First-principles data

When Y5Co2 (C2/c) is calculated with PBE, the formation energy is -0.16 eV atom⁻¹.
When GdMg3Tl4 (P4/mmm) is calculated with r²SCAN, the net magnetization is 0.00 μB/atom.
We ran r²SCAN on KScTi2O6 (Amm2) and found that its calculated bandgap energy is 3.28 eV.
We ran r2SCAN+U+rVV10 on CoBr2·2H2O (C2/m) and found that its formation energy is -0.96 eV atom⁻¹.
We ran r2SCAN+U on BeAl2VO6 (Pnma) and found that its density ρ is 4.03 g/cm³ and its decomposition energy (negative if stable) is 11 meV atom⁻¹.
When D022 TiAl3 (I4/mmm) is calculated with the RPA on formation and cohesion (on PBEsol's orbitals), the cohesive energy E_coh from ACFDT-RPA is 3.89 eV atom⁻¹.
We ran r²SCAN on Eu(OH)I2 (P2_1/m) and found that its formation energy is -1.66 eV atom⁻¹.
When CoCr3S6 (R3) is calculated with r²SCAN, the net magnetization is 0.90 μB/atom.
We ran r2SCAN+U+rVV10 on KFeBr4 (I-42m) and found that its density ρ is 3.31 g/cm³.
When Th3Pt3Bi4 (I-43d) is calculated with r2SCAN+rVV10, the formation energy is -1.04 eV atom⁻¹.
We ran r²SCAN on Li2Cu2GeO5 (C2) and found that its formation energy is -1.43 eV atom⁻¹.
We ran HSE06 on RbAuSe2 (P4/mbm) and found that its calculated E_g^dir is 2.12 eV.
When U2Co3Si (P6_3/mmc) is calculated with r²SCAN, the calculated bandgap energy is 0.00 eV.
We ran r²SCAN on SbSI (R3) and found that its net magnetization is 0.00 μB/atom.
We ran r2SCAN+rVV10 on perovskite KNiF3 (Pm-3m) and found that its largest local moment is 1.68 μ_B, its net magnetization is 0.00 T and its energy advantage of parallel spin alignment over the best alternative arrangement is -120 meV per magnetic atom. In experiments on KNiF3 (Pm-3m), the ordered moment is 2.2 μB (cubic, for Ni, 4.2 K).
When Rb2ReO4 (C2/m) is calculated with r²SCAN, the V/N is 20.4 Å³/atom.